Relaxed structures from a DFT study of Si on Hf's site near the interface of Hf0.5Zr0.5O2/SiO2 on Si(001)

They can include metastable forms and reference structures, such as a clean host or a free molecule. Learned potentials proposed many of the starting structures, and made any amorphous part.

A periodic cell (H8Hf33O260Si245Zr32), relaxed in HSE06:
578
Lattice="10.8885 10.8885 0 -10.8885 10.8885 0 1.0861 -0.355 38.0228" pbc="T T T"
O -2.564 8.108 0.234
O -8.031 13.617 0.167
O 2.86 13.622 0.182
O -2.56 19.005 0.204
Si -1.424 9.263 0.294
Si -6.857 14.743 0.303
Si 4.033 14.749 0.315
Si -1.427 20.168 0.26
Si 1.599 1.73 0.432
Si 2.01 7.055 0.398
Si -6.773 9.394 0.44
Si 4.103 9.396 0.44
Si 2.006 17.956 0.388
Si -3.684 6.969 0.519
Si 1.595 12.634 0.458
Si -3.69 17.878 0.494
Si -1.711 3.572 0.62
Si -3.38 12.692 0.602
Si 7.5 12.682 0.569
Si -1.707 14.468 0.64
Si 0.244 19.053 1.55
Si 0.25 8.148 1.568
Si -8.051 10.948 1.631
Si 2.83 10.949 1.638
Si 3.033 5.463 1.736
Si -2.401 10.909 1.734
Si 8.482 10.911 1.716
Si -5.214 13.678 1.677
Si 5.678 13.672 1.671
Si 3.025 16.361 1.732
Si -2.571 5.382 1.813
Si -5.248 8.197 1.763
Si 5.639 8.204 1.756
Si -2.581 16.289 1.801
Si 0.103 2.767 1.861
Si 0.102 13.666 1.889
Si -1.095 6.791 3.008
Si -9.354 9.542 3.003
Si 1.534 9.538 3.013
Si -6.612 12.272 2.99
Si 4.278 12.272 2.989
Si -1.099 17.694 2.996
Si 1.563 4.16 3.076
Si -6.542 6.806 3.138
Si 4.351 6.807 3.135
Si -3.848 9.574 3.061
Si 7.04 9.579 3.053
Si 1.566 15.06 3.088
Si -1.102 1.296 3.193
Si -3.956 4.106 3.168
Si -1.101 12.184 3.21
Si -3.959 15.009 3.165
Si -2.531 2.71 4.442
Si 0.221 5.49 4.449
Si -7.972 8.199 4.39
Si -2.475 8.166 4.378
Si 2.922 8.195 4.393
Si -5.252 10.921 4.391
Si 5.638 10.922 4.391
Si -7.955 13.633 4.383
Si -2.536 13.606 4.442
Si 2.937 13.636 4.386
Si 0.215 16.393 4.446
Si -2.476 19.062 4.374
Si -5.237 5.47 4.541
Si -10.625 10.844 4.496
Si 0.265 10.84 4.507
Si -5.237 16.364 4.544
Si -1.147 4.092 5.777
Si 4.258 4.086 5.803
Si -3.822 6.837 5.807
Si 1.579 6.847 5.782
Si -6.596 9.549 5.763
Si -1.143 9.498 5.8
Si 4.297 9.548 5.764
Si -9.276 12.265 5.789
Si -3.9 12.259 5.781
Si 1.617 12.265 5.792
Si 6.993 12.256 5.785
Si -1.148 14.988 5.773
Si 4.263 14.974 5.809
Si -3.821 17.731 5.806
Si 1.576 17.744 5.783
Si -1.141 20.393 5.796
Si 0.224 2.732 7.134
Si 2.921 5.477 7.137
Si -5.217 8.197 7.135
Si 5.674 8.198 7.139
Si -2.516 10.892 7.109
Si 8.377 10.892 7.115
Si -5.245 13.623 7.138
Si 0.224 13.625 7.128
Si 5.651 13.622 7.143
Si 2.922 16.371 7.133
Si -2.484 5.452 7.165
Si 0.219 8.16 7.166
Si -7.928 10.912 7.159
Si 2.965 10.911 7.161
Si -2.486 16.344 7.164
Si 0.218 19.057 7.166
Si -1.16 1.369 8.477
Si -3.876 4.088 8.498
Si 1.574 4.118 8.489
Si -6.581 6.817 8.489
Si -1.129 6.808 8.536
Si 4.308 6.814 8.489
Si -9.305 9.538 8.499
Si 1.587 9.53 8.494
Si 7.047 9.549 8.499
Si -3.851 9.553 8.495
Si -6.565 12.271 8.521
Si -1.16 12.254 8.466
Si 4.332 12.267 8.525
Si -3.881 14.975 8.489
Si 1.575 15.012 8.481
Si -1.13 17.702 8.532
Si 2.966 2.788 9.835
Si 0.184 10.872 9.816
Si 11.07 10.876 9.829
Si -2.532 13.598 9.84
Si 2.971 13.683 9.823
Si -2.526 2.718 9.857
Si 0.23 5.445 9.886
Si 5.662 5.449 9.856
Si -5.224 5.455 9.859
Si -7.92 8.192 9.856
Si -2.508 8.184 9.866
Si 2.968 8.186 9.857
Si 8.384 8.18 9.877
Si -5.183 10.917 9.865
Si 5.717 10.91 9.869
Si 0.227 16.339 9.876
Si 1.585 12.271 11.047
Si 1.574 1.387 11.071
Si -1.187 4.097 11.197
Si -3.883 6.83 11.213
Si 1.606 6.824 11.217
Si 7.009 6.811 11.212
Si -6.517 9.542 11.2
Si -1.167 9.541 11.25
Si 4.386 9.524 11.196
Si -1.191 14.976 11.169
Si 1.603 17.718 11.208
Si 4.334 4.106 11.264
Si 9.722 9.543 11.263
Si -3.847 12.249 11.278
Si 7.045 12.251 11.284
Si 4.331 15 11.262
Si 0.185 2.66 12.431
Si -7.907 10.983 12.4
Si 3.005 10.989 12.369
Si 0.185 13.544 12.391
Si -2.525 5.493 12.57
Si 2.991 5.517 12.602
Si -5.184 8.19 12.634
Si 0.236 8.182 12.566
Si 5.709 8.16 12.639
Si 5.692 13.625 12.648
Si -2.528 16.344 12.56
Si 2.984 16.415 12.593
Si 0.239 19.066 12.571
Si -2.541 10.848 12.683
Si 8.347 10.854 12.695
Si -5.19 13.624 12.65
Si 1.542 4.057 13.693
Si -9.203 9.609 13.74
Si 1.714 9.608 13.689
Si 1.533 14.936 13.658
Si -1.138 6.845 13.946
Si -6.594 12.219 13.92
Si -1.071 12.208 13.887
Si 4.297 12.208 13.921
Si 9.801 12.215 13.928
Si -1.141 17.701 13.911
Si -3.857 4.143 13.995
Si -6.615 6.928 14.043
Si -3.835 14.995 14.019
Si 4.303 6.877 14.065
Si 7.023 9.479 14.144
Si -3.857 9.488 14.156
Si 2.621 13.425 15.024
Si 0.06 16.06 15.04
Si 2.635 2.54 15.052
Si 0.063 5.194 15.061
Si 0.6 11.071 15.1
Si 0.586 0.194 15.16
Si -2.153 2.992 15.16
Si 3.308 8.743 15.157
Si -7.572 8.795 15.202
Si -5.764 10.423 15.216
Si 5.107 10.393 15.216
Si -2.127 13.828 15.178
Si -5.007 5.774 15.302
Si 5.918 5.723 15.355
Si 8.27 7.849 15.448
Si -2.626 7.863 15.506
O 1.582 1.412 15.579
O 1.579 12.291 15.574
O -1.023 14.958 15.644
O -1.037 4.1 15.652
O -3.806 6.773 15.763
O 7.097 6.77 15.769
H 0.848 16.682 16.126
H 0.837 5.804 16.163
O 3.016 14.323 16.323
O 3.035 3.361 16.394
O 0.322 10.2 16.462
O -2.662 13.032 16.502
O 8.147 13.138 16.488
O 2.478 8.563 16.585
H -5.496 10.845 16.62
H 5.376 10.811 16.62
O 0.373 21.166 16.575
O -8.327 8.695 16.684
O 5.166 16.274 16.71
O 5.295 5.275 16.787
O -1.915 19.009 16.915
O -2.001 8.102 17.02
Si 1.307 9.322 17.427
Si 1.349 20.272 17.532
Si 2.586 3.398 17.946
Si 2.58 14.333 17.878
O -0.859 5.946 18.044
Si -2.952 13.507 18.023
Si 7.88 13.629 18
O -4.442 14.153 17.982
O 6.487 14.447 17.989
O -0.825 16.838 18.001
O 1.085 4.038 18.099
O 1.077 14.936 18.076
Si 5.323 15.555 18.134
Si -1.076 7.539 18.245
O 0.364 8.257 18.182
Si -5.497 15.37 18.183
Si -1.042 18.43 18.163
O 0.408 19.137 18.185
O 2.636 12.815 18.379
O -1.661 14.412 18.424
O 2.593 1.903 18.53
O -1.642 3.49 18.481
O 2.038 10.267 18.5
O 3.858 4.147 18.631
O 3.826 15.108 18.597
Si -0.389 15.409 18.637
Si -0.379 4.521 18.66
O -8.886 10.258 18.728
O 7.534 12.363 18.918
O -3.078 12.266 19.027
O -4.98 5.624 19.305
Si 2.1 11.644 19.322
O -4.83 16.193 19.398
Si -8.845 11.667 19.526
O -1.783 18.722 19.589
O -1.739 7.815 19.73
O 0.592 12.078 19.782
O 0.519 1.217 19.905
O -4.099 10.042 20.021
O 6.618 10.152 20.005
O -0.191 4.724 20.245
O -0.217 15.578 20.228
Si -3.155 11.342 20.338
Si 7.521 11.494 20.255
O 9.081 11.12 20.527
O 3.043 11.52 20.615
O -1.595 10.928 20.666
Si -4.529 5.243 20.815
O 4.864 8.192 20.803
O -7.974 11.587 20.879
Si -4.499 15.728 20.917
Si -0.522 1.007 21.093
O -3.103 4.546 21.067
O 2.193 8.211 21.122
Si -0.277 11.759 21.09
O -3.067 15.008 21.116
Si 6.093 9.168 21.179
Si -1.903 18.795 21.192
Si -1.595 7.998 21.344
O 3.487 5.877 21.353
Hf -4.829 8.827 21.364
O -4.492 6.706 21.532
Si 3.571 7.49 21.54
O -5.691 14.779 21.516
O 5.236 15.132 21.455
O 6.999 12.213 21.588
O 7.471 8.398 21.689
O -3.68 12.036 21.689
O 3.205 16.758 21.663
Zr -1.225 4.435 21.829
O 6.313 6.16 21.801
Zr -1.213 15.22 21.829
O -0.868 2.387 21.922
O -6.722 8.305 21.882
O -0.316 8.737 21.863
O -0.698 13.129 21.93
O -1.8 17.341 21.953
O -0.904 19.723 21.986
O -1.585 6.546 22.14
O -2.954 8.593 22.104
O 2.785 14.155 22.064
O 1.535 18.724 22.085
Si 3.873 4.531 22.179
O 0.674 11.073 22.234
Si 3.824 15.36 22.166
O 2.785 3.336 22.288
O 5.572 10.062 22.448
O 11.002 11.121 22.363
Si 2.996 18.193 22.361
Hf 2.963 12.066 22.497
O -5.427 10.282 22.632
Zr 1.407 8.973 22.787
Hf -7.778 11.967 22.799
O 0.353 4.82 23.143
O 3.514 7.832 23.144
O 0.363 15.671 23.167
Zr 0.613 20.118 23.175
O -8.304 10.023 23.307
Zr -3.324 6.66 23.403
O 2.923 10.272 23.408
Zr -3.443 17.383 23.364
Hf 6.563 11.763 23.473
Hf -4.283 11.77 23.56
O 4.681 12.593 23.58
O -6.018 12.81 23.627
O 1.537 1.835 23.695
O 3.768 4.942 23.81
O 1.631 12.811 23.782
O 3.809 15.518 23.833
O -4.456 5.026 23.859
O -2.044 15.712 23.946
Hf -0.491 1.529 24.007
O -2.061 4.892 23.998
Hf -0.366 12.442 23.998
O 8.367 12.9 23.99
O 3.303 18.158 24.034
O -5.036 7.633 24.096
O -2.419 12.864 24.065
O -4.421 15.745 24.093
Hf 1.832 3.861 24.167
Zr 4.642 9.235 24.216
Zr -6.476 9.25 24.176
Hf 1.836 14.783 24.23
O 5.826 7.462 24.308
O 0.851 7.764 24.421
Zr -0.46 6.106 24.639
O 6.638 10.14 24.688
Zr -0.48 16.901 24.719
O 0.563 18.718 24.698
O -2.138 7.482 24.825
O 10.519 10.613 24.838
O -2.155 18.26 24.809
O -0.237 10.751 24.883
O -4.647 10.201 24.957
Hf 5.007 16.83 25.023
Zr 7.473 14.527 25.057
Hf 5.074 5.805 25.236
O -7.194 11.218 25.152
Zr -3.287 14.437 25.174
O 0.097 3.025 25.285
O 0.104 13.93 25.354
O 1.32 5.443 25.456
O 6.494 12.609 25.462
O 1.373 16.397 25.465
O 4.406 10.88 25.554
O -4.294 12.602 25.569
O 3.439 8.581 25.805
Zr -6.351 13.058 25.781
Zr 4.473 13.099 25.762
O 2.726 3.033 25.86
O 2.68 13.939 25.944
O 5.521 14.896 25.971
O -7.227 8.785 26.068
Hf 2.122 18.229 26.066
Hf 1.979 7.226 26.188
O -5.316 14.894 26.216
O -4.168 6.269 26.343
O 3.743 16.952 26.546
O 3.623 6.044 26.587
O -0.958 6.125 26.605
O 6.674 6.343 26.579
O -2.193 9.748 26.605
O -1.062 16.824 26.632
Zr 6.532 10.757 26.668
Hf 8.416 7.442 26.798
Hf -2.531 7.578 26.848
O 8.361 9.596 26.824
Hf -0.264 10.452 26.846
Zr -3.975 10.636 26.807
O 1.402 0.778 26.931
O -2.937 3.746 26.949
Hf 10.34 10.351 26.887
O 1.22 20.034 26.919
O 1.267 9.048 27.036
Zr -7.926 10.49 26.966
O 1.683 11.583 26.963
Zr 3.182 10.23 27.082
O 9.865 12.292 27.095
O -2.876 14.65 27.075
Hf 0.907 2.707 27.185
O -0.845 12.344 27.232
Hf 1.001 13.528 27.251
O -6.215 11.837 27.429
O 4.632 12.102 27.535
O -4.328 8.84 27.639
O 5.437 9.351 27.587
Zr -4.381 4.959 27.962
O -0.841 18.777 28.048
Zr -4.356 15.819 28.128
O 1.896 17.772 28.088
O -0.525 3.892 28.212
O 1.745 6.754 28.196
O -0.945 7.929 28.184
O -3.602 12.042 28.243
O 7.199 12.033 28.163
O -0.445 14.788 28.302
O 2.266 3.709 28.366
Hf 8.816 13.355 28.426
O 2.253 14.673 28.398
Hf -1.964 13.396 28.514
Zr 3.361 5.431 28.611
O -2.791 6.136 28.561
O 4.902 14.734 28.617
Zr 3.405 16.376 28.576
O -5.988 14.641 28.741
O -2.76 17.023 28.669
Hf -0.851 5.859 28.8
Hf -0.832 16.726 28.842
O -5.661 6.498 28.886
O 5.159 6.486 28.938
O -8.096 9.691 28.928
O 10.587 10.311 28.946
O 2.863 9.619 29.049
O -0.237 10.332 28.987
Zr 0.866 19.412 29.035
Zr 0.79 8.513 29.142
Zr -5.285 12.746 29.312
Zr 5.569 12.797 29.299
Hf 5.54 8.492 29.439
O 0.889 1.868 29.458
Hf -5.113 8.399 29.472
O 0.924 12.754 29.477
O -3.571 14.326 29.538
O 7.28 14.344 29.47
O -5.498 10.513 29.743
O 5.368 10.668 29.948
O -7.169 12.385 29.986
O 3.678 12.48 30.041
O 0.24 17.839 30.193
Hf 2.338 2.95 30.289
O 0.128 6.946 30.27
O 7.272 8.389 30.254
O 9.214 12.732 30.309
Hf 2.322 13.926 30.301
O -1.625 12.757 30.403
O 2.85 16.054 30.446
O 2.788 5.11 30.451
O -3.518 8.222 30.481
Hf -7.331 10.368 30.606
Hf 3.558 10.485 30.71
Zr -0.007 11.379 30.71
Zr 10.854 11.383 30.656
O -1.312 4.628 30.822
O -1.325 15.56 30.837
O 0.969 20.282 30.949
O -6.471 8.513 30.989
O 4.38 8.559 31.043
O 0.897 9.364 31.038
O -5.024 13.35 31.368
O 5.828 13.463 31.369
Zr -2.956 14.125 31.536
Zr 7.905 14.159 31.477
O 1.959 0.878 31.697
O 1.066 3.663 31.783
Si 7.698 8.488 31.819
O 1.925 11.757 31.765
O 1.047 14.623 31.784
Si -3.19 8.431 32.046
O -1.708 18.844 32.026
O 3.542 3.424 32.115
Si -0.302 4.483 32.062
Si -0.318 15.434 32.079
O -3.798 4.978 32.18
O 3.489 14.335 32.157
O -3.818 15.823 32.165
Hf 0.272 18.799 32.195
O -1.738 7.87 32.332
Hf 0.247 7.856 32.272
O 7.47 10.004 32.316
O 2.388 7.22 32.373
O -3.433 9.978 32.422
O -1.013 10.987 32.415
O 9.883 11.027 32.383
O 2.401 18.149 32.361
Zr 2.505 5.185 32.575
Si -6.056 13.504 32.619
Si 4.803 13.546 32.622
Zr 2.505 16.127 32.568
O 0.342 5.802 32.725
O 6.578 7.618 32.691
O 7.815 12.631 32.706
O 0.312 16.765 32.721
O -7.67 9.872 32.79
O -3.061 12.609 32.779
O -4.394 7.627 32.873
O 3.209 9.888 32.863
Si 8.393 11.16 32.992
O -6.651 12.049 33.024
O 4.217 12.071 33.009
O 4.767 6.027 33.055
Si 6.417 6.014 33.137
Hf -6.813 7.991 33.051
Hf 4.029 7.982 33.074
Si -2.481 11.138 33.059
Si -8.149 11.39 33.093
O 4.735 16.874 33.051
O -1.115 3.598 33.182
Si -4.508 5.972 33.202
Si 2.722 11.404 33.158
O -1.123 14.525 33.193
O -5.467 14.226 33.955
O 5.403 14.249 33.966
O 0.248 19.64 33.991
O 0.298 8.713 34.059
O 1.911 0.795 34.411
O 2.452 5.24 34.525
O 1.896 11.702 34.47
O 2.429 16.157 34.52
O -3.707 5.866 34.618
O 7.202 5.929 34.563
O 8.198 10.966 34.61
O -2.642 10.959 34.678
Si -0.907 3.44 34.835
O 3.399 7.657 34.936
Si -0.913 14.36 34.852
O 3.434 18.561 34.913
O 0.62 2.895 35.192
O 0.614 13.82 35.206
O 8.798 13.381 35.347
O -1.628 18.386 35.328
O 3.477 2.552 35.439
O -1.276 4.904 35.398
O -1.628 7.463 35.368
O -2.09 13.406 35.365
O -1.283 15.826 35.406
Si -0.144 19.074 35.439
Si 1.952 1.959 35.549
Si -0.137 8.138 35.488
O 3.469 13.462 35.459
Si -5.786 13.7 35.478
Si 5.096 13.715 35.488
Si 2.451 17.413 35.537
Si -2.411 6.064 35.588
Si 2.445 6.487 35.558
Si 7.791 12.139 35.644
O -4.69 12.483 35.622
O 6.185 12.492 35.615
Si 1.94 12.886 35.584
Si -2.415 16.996 35.563
Si -3.081 12.152 35.674
O 0.947 17.945 35.808
O 0.931 6.982 35.852
O -0.079 9.224 36.723
O -5.456 14.702 36.723
O 5.432 14.709 36.736
O -0.097 20.148 36.688
O 1.877 1.261 37.008
O 2.879 5.914 37.014
O 1.856 12.192 37.042
O 2.861 16.833 36.998
O -3.03 6.006 37.087
O 8.135 11.684 37.147
O -3.05 16.94 37.055
H 5.83 9.612 37.248
O -2.744 11.707 37.178
H -0.144 3.651 37.317
H -5.038 9.608 37.252
H -0.14 14.529 37.331
O -6.772 7.91 37.992
O 4.107 7.907 37.996
